[PBEsol ΔSCF on r2SCAN+rVV10 geometries] bare Ru(0001), C atom (bonded to 3 H and Si; one of 3 alike) of intact adsorbed SiMe3(NEt2), coverage 0.99 per nm² (remark: not checked against measurements; the hole is probably overscreened in this small cell; a charge-transfer final state, so the main line may lie higher): core-level C 1s binding-energy shift (relative to C bonded to 3 H and Si in gaseous SiMe3(NEt2), after adding the adsorbate-free surface's work function) = 0.57 eV
[PBEsol ΔSCF on r2SCAN+rVV10 geometries] (101)-oriented α-cristobalite SiO2 with a single-silanol surface concentration of 4.9 × 10¹⁴ cm⁻², C atom (in C11H24N3Zr; bonded to 3 H and N; one of 6 alike) of reacted ZrCp(NMe2)3 (turned into C11H24N3Zr (with H from the slab, on O)), adsorption density 0.61 nm⁻² (remark: not checked against measurements; other products may be lower): ΔBE(C 1s) relative to C bound to 3 H and N in CpZr(NMe2)3 vapor = 0.36 eV
[r2SCAN ΔSCF on r2SCAN+rVV10 geometries] H–Si(100)(2×1) with one Si–H bond per dimer atom, C atom (in C3H8N; bonded to 3 H and N) of the adsorbed product of the step Si-H* + Hf(NEtMe)4 → Si-NEtMe* + HfH(NEtMe)3, adsorption density 0.85 nm⁻² (remark: not checked against measurements; the product may have lower forms): C 1s binding energy shift vs. C bound to 3 H and N in gaseous TEMAH = -0.52 eV, initial-state component of the C 1s XPS chemical shift relative to carbon bonded to 3 H and N in gaseous tetrakis(ethylmethylamido)hafnium = 0.63 eV, C 1s final-state shift vs. C bonded to 3 H and N in TEMAHf vapor = -1.15 eV
[RPBE ΔSCF on r2SCAN+rVV10 geometries] clean TiN(100) slab, C atom (bonded to 3 H and N; one of 10 alike) of intact adsorbed Ta(NMe2)5, adsorption density 0.86 nm⁻² (remark: not checked against measurements; the hole is probably overscreened in this small cell): shift in carbon 1s binding energy from that of carbon bonded to 3 H and N in gaseous pentakis(dimethylamino)tantalum, after addition of the adsorbate-free surface's work function = -1.87 eV
[RPBE ΔSCF on r2SCAN+rVV10 geometries] bare RuAl(110), C atom (bonded to 3 H and Ga) of intact adsorbed GaMe3, coverage 1.00 per nm² (remark: not checked against measurements; at best metastable, as a reacted form is lower): C 1s XPS chemical shift vs. gas-phase Ga(CH3)3 (C bonded to 3 H and Ga) after adding the surface's pre-adsorption work function = -1.68 eV
[PBEsol ΔSCF on r2SCAN+rVV10 geometries] (0001)-oriented α-Al2O3 with its surface hydroxylated to 15.3 bridging OH per nm², C atom (in C6H17HfN2O; bonded to 3 H and N; one of 2 alike) of the adsorbed product of the step O-Hf(NEtMe)3* + H2O → O-Hf(NEtMe)2(OH)* + HNEtMe (earlier: Hf(NEtMe)4 binds at O-H and loses NEtMe as HNEtMe), adsorption density 0.73 nm⁻² (remark: not checked against measurements; the product may have lower forms): C 1s binding energy shift vs. C bound to 3 H and N in gaseous TEMAH = -1.25 eV
[HSE06 ΔSCF on r2SCAN+rVV10 geometries] amorphous HfO2 with 6.7 OH per nm², C atom (bonded to 2 N, and to Hf of the surface) of intact adsorbed 1,3-dimethylimidazol-2-ylidene, coverage 0.84 per nm² (remark: not checked against measurements; one small patch, and a learned potential made the glass): core-level C 1s binding-energy shift (relative to C bonded to 2 N in gaseous IMe) = 0.22 eV
[r2SCAN ΔSCF on r2SCAN+rVV10 geometries] clean Si-Co-Si trilayer-terminated CoSi2(111), C atom (bonded to H and 2 C; one of 2 alike) of intact adsorbed pyrrole, adsorption density 0.91 nm⁻² (remark: not checked against measurements): core-level C 1s binding-energy shift (relative to C bonded to H and 2 C in gaseous pyrrole, after adding the adsorbate-free surface's work function) = -0.14 eV, initial-state part of the C 1s shift (relative to C bonded to H and 2 C in gaseous pyrrole, after adding the adsorbate-free surface's work function) = 2.36 eV, final-state (screening) part of the C 1s shift (relative to C bonded to H and 2 C in gaseous pyrrole, after adding the adsorbate-free surface's work function) = -2.50 eV
[PBEsol ΔSCF on r2SCAN+rVV10 geometries] clean (010) surface of β-Ga2O3, C atom (in C5HF6O2; bonded to O and 2 C, and to O of the surface) of reacted hexafluoroacetylacetone (enol) (split into C5HF6O2 (on Ga and O) and H (on O)), adsorption density 0.73 nm⁻² (remark: not checked against measurements; the surface is metastable, as it has a lower form; other products may be lower): chemical shift in C 1s binding energy against C bonded to O and 2 C in gaseous 1,1,1,5,5,5-hexafluoro-2,4-pentanedione (bonds of 1.23, 1.43 and 1.54 Å to heavy atoms) = -0.24 eV
[r2SCAN ΔSCF on r2SCAN+rVV10 geometries] clean (111) surface of copper, C atom (bonded to H and 2 C; one of 2 alike) of intact adsorbed thiophene, adsorption density 1.14 nm⁻² (remark: not checked against measurements): core-level C 1s binding-energy shift (relative to C bonded to H and 2 C in gaseous thiophene, after adding the adsorbate-free surface's work function) = -0.91 eV, initial-state part of the C 1s shift (relative to C bonded to H and 2 C in gaseous thiophene, after adding the adsorbate-free surface's work function) = 1.84 eV, final-state (screening) part of the C 1s shift (relative to C bonded to H and 2 C in gaseous thiophene, after adding the adsorbate-free surface's work function) = -2.75 eV
[PBEsol ΔSCF on r2SCAN+rVV10 geometries] amorphous InGaZnO4 with 6.9 OH per nm², C atom (in C2H6GaO; bonded to 2 H, C and Ga) of the adsorbed product of the step O-GaEt2* + H2O → O-GaEt(OH)* + C2H6 (earlier: GaEt3 binds at O-H and loses Et as C2H6), coverage 0.86 per nm² (remark: not checked against measurements; one small patch, and a learned potential made the glass; the surface is metastable, as it has a lower form; the product may have lower forms): core-level C 1s binding-energy shift (relative to C bonded to 2 H, C and Ga in gaseous GaEt3) = -0.10 eV
[PBEsol ΔSCF on r2SCAN+rVV10 geometries] NH2/NH-terminated β-Si3N4(0001) with 6.0 NH2 nm⁻² and 6.0 NH nm⁻², C atom (in C8H10O2Ru; bonded to O and Ru; one of 2 alike) of the adsorbed product of the step Ru(dmbd)(CO)3 → Ru(dmbd)(CO)2* + CO (dmbd = 2,3-dimethylbutadiene), adsorption density 0.67 nm⁻² (remark: not checked against measurements; the product may have lower forms): core-level C 1s binding-energy shift (relative to C bonded to O and Ru in gaseous Ru(dmbd)(CO)3) = -2.55 eV